First-principles data

Formula & Space group & Method & Remark & Electron effective mass m* [m_0] \\
\hline
Tl2ReBr6 & C2/m & r²SCAN+rVV10 & not the ground state & 0.82 \\